With DFT-PBE, we obtain for AgCuAu2Sn2 (space group Cmcm) a lattice constant a of 13.54 Å, a b-axis lattice constant of 5.940 Å, a unit-cell edge length c of 5.953 Å, a mass per unit volume of 11.13 g/cm^3, an average nearest-neighbor distance ⟨d_NN⟩ of 2.764 Å and an average distance from Cu to its 12 nearest neighbors of 2.905 Å.